Rh(111) with a terrace F coverage of 1.0 nm⁻², etch step *Rh + *F → RhF(g) (the Rh is an adatom, and takes F from the terrace), cell area 0.99 nm² | r²SCAN+rVV10 (remark: not checked against measurements; its electronic state is in doubt; r2SCAN+rVV10's magnetism here may be an artefact; the open-shell product is less sure; the saddle may be that of another motion) | Ea,overall (largest rise from any state to a later one, incl. desorption) 3.91 eV
bare Mo(110) surface, surface Mo atom (bonded to 10 Mo, and to 2 Cl of the adsorbate; 0.2 Å above the adsorbate-free surface's top heavy atom) beside the adsorbed product of the step WCl4* → WCl3* + Cl* (earlier: WCl5 dissociates at its bond to Cl), coverage = 0.89/nm2 | PBEsol ΔSCF on r²SCAN+rVV10 geometries (remark: its lab check passed, but had no case like this; the product may have lower forms) | Mo 3d5/2 binding energy (referenced to the Fermi level, calibrated to one measured line) 227.91 eV | molybdenum 3d5/2 core-electron binding energy shift (ΔCEBE) from the same level in the substrate 0.02 eV
N(CH3)2 on Ti5Si3(0001) with mixed Si/Ti termination, A = 1.44 nm² | r²SCAN+rVV10//rev-vdW-DF2 (remark: not checked against measurements; a forced packing, past saturation; run without spin, with rev-vdW-DF2's change with spin added) | average formation energy ΔE_form per adsorbed species at 6.3 adsorbates/nm², with gaseous CH4, NH3 and H2 as references 1.68 eV
SiH3(NiPr2)/hydroxylated m-ZrO2(-111), bridging OH density 4.5 nm⁻², molecular adsorption, coverage 0.75 nm⁻² | rev-vdW-DF2//r²SCAN+rVV10 (remark: not checked against measurements; a bond of the surface opens) | adsorption energy E_ads (negative = exothermic) -0.83 eV
Zr single atom on defective free-standing 1H-MoS2 monolayer with a four-atom vacancy (1 Mo + 3 neighbouring S) cut from the upper side | HSE06+rVV10 on r²SCAN+rVV10 geometries (remark: the same calculation in r2SCAN+rVV10 missed its lab check) | binding energy at the most stable site, relative to the free atom (positive = bound) 8.73 eV | most favourable site energy, adatom on the perfect sheet taken as zero -5.60 eV
low-density amorphous InGaZnO4 (4.75 g/cm³), O atom (bonded to 1 In and 3 Zn at 1.93 to 2.19 Å), quenched sample no. 3, free of defects | HSE06 on r²SCAN geometries (remark: such values missed their lab check; a learned potential made the glass) | ¹⁷O quadrupolar coupling constant C_Q -2.85 MHz
cubic metallic silver [#225], substitutional In on the Ag site at the (111) intrinsic stacking fault | RPBE on rescaled r²SCAN geometries (VASP) (remark: not checked against measurements) | ΔE_seg (site adjacent to the fault plane, nearest position, negative = segregation favored) -0.013 eV
reaction CuCl* → Cu* + Cl* on Al-terminated θ-CuAl2(001) precovered with 6.8 CH3 per nm², A = 1.46 nm² | harmonic transition-state theory on r²SCAN+rVV10//rev-vdW-DF2 (remark: the same calculation in rev-vdW-DF2 missed its lab check on clean surfaces' barriers; the surface itself rearranges; the layer rearranges into a higher form than its reference, and a lower one may exist; an adsorbed atom has sunk below the surface; the saddle has no imaginary mode on a rigid slab) | common logarithm of the rate constant of the back reaction in s⁻¹ per site, at 300 °C and unit coverages 3.8
t-phase Hf0.5Zr0.5O2 (space group P42/nmc) with 6.25 cation% Ti, in-plane cell vectors of the polar phase's (111) plane scaled by -2% biaxial strain, own orientation of lowest energy, one special quasi-random Hf15Zr15Ti2O64 cell | PBEsol (remark: not checked against measurements; the tetragonal cell is distorted, and is tetragonal only on average) | pseudocubic short-axis length 5.074 Å | intermediate-length cell edge in the pseudocubic setting 5.097 Å | longest cell edge in the pseudocubic setting 5.243 Å
adsorbed TaCl5 on bare Ir(111), molecular adsorption, coverage 0.98 nm⁻² | rev-vdW-DF2 | d_min(Ta_ads-Ir_surf) 2.53 Å
a-In-Zn-O (cation ratio In:Zn = 1:2), O atom (bonded to 1 In and 3 Zn; 3.08 Å from the defect) at interstitial H (charge -1; as a hydroxyl; nearest metals Zn at 2.5 Å, Zn at 2.5 Å, Zn at 2.7 Å, In at 2.9 Å and Zn at 3.1 Å) | LAK on r²SCAN geometries (remark: such values missed their lab check; a learned potential made the glass; it may ionize in a larger cell; metals trap two of the electrons, and in HSE06 such forms are almost never as stable as charge +1; includes a lasting rearrangement of the glass) | ¹⁷O quadrupolar coupling constant C_Q 2.80 MHz
monoclinic hafnium dioxide [#14], hydrogen-hydrogen pair (H_i–H_i), net charge 0 e | r2SCAN | q_Bader(Hf) for one atom 2.0 Å from the defect center 2.63 e | average net Bader charge of 2 oxygen atoms at a distance of 2.1 Å from the defect centre -1.29 e | 2-atom average QTAIM charge for the lower-valued of 2 kinds of O site 2.2 Å from the defect centre -1.33 e | net Bader charge of one oxygen atom located 2.2 Å from the center of the defect, for the higher-valued of 2 kinds of site there -1.29 e | q_Bader(O) for one atom 2.6 Å from the defect center -1.35 e | average net Bader charge of 2 hafnium atoms at a distance of 2.7 Å from the defect centre 2.65 e
protonation of adsorbed acac by H2O* to form Hacac* and OH* on Ni(111), Hacac: acetylacetone (enol), acac: acetylacetonate | optB88-vdW//rev-vdW-DF2 (remark: not checked against measurements) | reaction energy for separately adsorbed reactants and products 0.00 eV
hexagonal gallium mononitride, vacancy-magnesium pair (V_N–Mg_Ga), charge +1, spin 1/2, about Cs symmetry, nucleus: Ga with 4 N at 1.93 to 1.98 Å, 3.06 Å from the atom with the most spin, mean of 2 alike, the higher in isotropic coupling's size of 2 such | HSE06 (remark: this charge is never the stable one; rough, as it's sensitive to the k-mesh; the isotropic part lacks core polarization) | isotropic hf interaction constant a of ⁶⁹Ga 24.8 MHz | axial hyperfine coupling constant b of ⁶⁹Ga (with A∥ = a + 2b) 1.67 MHz
amorphous Si3N4 film surface with NH2 and NH site densities of 4.3 and 4.3 nm⁻², respectively, reaction [C5H7O2]* + Ru(dmpd)2 → dmpd* + [C5H7O2]Ru(dmpd) (Ru(dmpd)2 = bis(2,4-dimethylpentadienyl)ruthenium) at a full inhibitor layer of acetylacetone (enol) (bound by Hacac + NH2* → C5H7O2* + NH3; 3.4 per nm²), supercell area of 1.16 nm² | rev-vdW-DF2//r²SCAN+rVV10 (remark: not checked against measurements; from a constrained structure, not a true saddle; its edge-sharing tetrahedra may be unusually reactive; one patch of a glass that a learned potential made; the slab has a lower form) | transition-state energy referenced to the reactants at infinite separation 7.21 eV | activation barrier from the adsorbed state 7.83 eV
gas-phase ion-pair formation e⁻ + Si(CH2SiMe3)(OMe)3 → Si(OMe)3⁻ + CH2SiMe3⁺ (rearranged) + e⁻ | r²SCAN-D4//ωB97X-D3(BJ) (remark: not checked against measurements) | minimum energy thermochemically required for the reaction at 0 K 9.21 eV